H2* dissociation to 2 H* on acac/Rh(111) at 1.3 acac/nm², 1.57 nm² cell, acac: acetylacetonate by harmonic transition-state theory on r2SCAN+rVV10//rev-vdW-DF2 (remark: the same calculation in rev-vdW-DF2 missed its lab check on clean surfaces' barriers; the slab's lower magnetic state isn't used) => lg(k_rev/s⁻¹) at 300 °C, site-normalised, unit coverages 8.2, log10 of the reactive sticking coefficient at 300 °C, neglecting site blocking by the layer 0.0
CH2(ads) → CH(ads) + H(ads) on Si-terminated tetragonal MoSi2(112) by harmonic transition-state theory on r2SCAN+rVV10//rev-vdW-DF2 (remark: the same calculation in rev-vdW-DF2 missed its lab check on barriers; the surface itself rearranges) => lg(k_rev/s⁻¹) at 300 °C, site-normalised, unit coverages 2.9
the reaction SiHCl3* → SiHCl2* + Cl* on Si-terminated Mo3Si(110) by harmonic transition-state theory on RPBE//rev-vdW-DF2 (remark: DFT didn't follow the whole path) => lg(k_rev/s⁻¹) at 300 °C, site-normalised, unit coverages 5.2, log10 of the probability of reaction per surface impingement from the gas at 300 °C -6.8
*AlF2I → *AlF2 + *I on the Al/Ir-terminated IrAl(110) facet by harmonic transition-state theory on rev-vdW-DF2 (remark: this method missed its lab check on barriers; DFT didn't follow the whole path) => lg(k_rev/s⁻¹) at 300 °C, site-normalised, unit coverages 8.6, log10 of the probability of reaction per surface impingement from the gas at 300 °C 0.0